DFT results

DFT (PBEsol) run on (11-20) Mn2ZnC surface in R-3m, 5.6 Å film finished: work function Φ = 4.08 eV
BEEF-vdW run on (11-20) ordered Hf0.5Zr0.5B2 surface in P6/mmm, 4.7 Å film finished: work function Φ = 4.31 eV
DFT (PBEsol) run on (110) Hf5Se4 surface in I4/m, 21.9 Å film finished: work function Φ = 3.51 eV
DFT (r2SCAN) run on YFeSi in P4/nmm, (100) surface, 6.0 Å film (remark: doubtful) finished: work function Φ = 3.22 eV
DFT (r2SCAN) run on (110) Ir5CuAl4 surface in P4/mmm, 8.4 Å film finished: work function Φ = 5.12 eV
vdW-DF3-opt2 run on Ca2PdAl3 in P63/mmc, (10-10) surface, 14.5 Å film finished: work function Φ = 3.15 eV
WC run on (001) Mg2Au9 surface in C2/m, 18.7 Å film finished: work function Φ = 4.76 eV
hybrid DFT (HSE06) run on (100) YMn2B2 surface in I4/mmm, 5.1 Å film (remark: doubtful) finished: work function Φ = 4.04 eV